Computed values

According to r²SCAN molecular dynamics, one impact of a neutral 35 eV Ar atom on Mo(110) covered by a half-monolayer O adlayer in threefold hollows, (2×1) periodicity (θ = 0°, impact point 0.1 Å from the uppermost Mo atom, impact parameters 1.77 Å and 1.78 Å to two O atoms at +1.1 Å and +1.1 Å relative to the top, T_s = 0 K) (remark: not checked against measurements; one trajectory, not a mean) has a kinetic energy of the scattered Ar of 10.70 eV, a fraction of incident energy retained by the reflected Ar of 30.6 %, an angle between the outgoing direction of the reflected Ar and the surface normal of 40 ° and a deflection angle of the reflected Ar from its incoming direction of 140 °.
According to r²SCAN molecular dynamics, one impact of a neutral 35 eV Ar atom on initially clean buckled-dimer Si(100)-p(2×2) with 10.2 Cl atoms added per nm² (perpendicular incidence, target point 0.1 Å from the highest Si, line 1.85 Å from Cl lying 1.0 Å above the top and 0.10 Å from Si lying at the top, substrate at 0 K) (remark: not checked against measurements; one trajectory, not a mean) has a kinetic energy of the scattered Ar of 1.15 eV, a fraction of incident energy retained by the reflected Ar of 3.3 %, an angle between the outgoing direction of the reflected Ar and the surface normal of 26 °, a deflection angle of the reflected Ar from its incoming direction of 154 °, a kinetic energy of the SiCl2 ejected from the front of 2.21 eV and an exit angle of the SiCl2 ejected from the front (from the normal) of 15 degrees.
According to r²SCAN molecular dynamics, one impact of a neutral 50 eV Ar atom on rearranged form of amorphous Si3N4 with F and NH (incident at 75° from the normal, on a line that passes 1.95 Å from F 0.4 Å below the top and 1.99 Å from H 0.7 Å above the top, slab at 0 K) (remark: not checked against measurements; one trajectory, not a mean; a learned potential made the glass) has a kinetic energy of the scattered Ar of 40.84 eV, a fraction of incident energy retained by the reflected Ar of 81.7 %, an angle between the outgoing direction of the reflected Ar and the surface normal of 81 ° and a deflection angle of the reflected Ar from its incoming direction of 26 °.